DFT results

Formula, System, Functional, Remark, "Adsorption energy of the intact molecule, negative when bound [eV]"
amorphous HfO2 with 6.7 OH per nm², "tetrakis(dimethylamido)hafnium adsorbed on a full inhibitor layer of FC6H4NH2 (bound by FC6H4NH2 + OH* → C6H5NF* + H2O; 3.3 per nm²), less one molecule per cell,, 1.19 nm² cell", r²SCAN+rVV10, not checked against measurements; one patch of a glass that a learned potential made, -1.19
bare TiN(100), "H2 adsorbed on a full inhibitor layer of butanoic acid (bound by nPrCOOH → C4H7O2* + ½ H2; 5.6 per nm²), 1.78 nm² cell", RPBE//r²SCAN+rVV10, r2SCAN+rVV10 missed its lab check on layers' densities and losses, 0.10
amorphous SiO2 surface bearing 4.1 OH groups per nm², "Mo(CO)6 adsorbed on a full inhibitor layer of octylphosphonic acid (bound by OctPO3H2 + OH* → PC8H18O3* + H2O; 4.1 per nm²), 1.45 nm² cell", ωB97M-V//r²SCAN+rVV10, not checked against measurements; one patch of a glass that a learned potential made; the slab has a lower form, -0.56
bare W(110), "tetrakis(dimethylamido)hafnium adsorbed on a full inhibitor layer of phenylphosphonic acid (bound by PhPO3H2 → PC6H6O3* + ½ H2; 2.0 per nm²), 1.48 nm² cell", rev-vdW-DF2//r²SCAN+rVV10, not checked against measurements, -0.83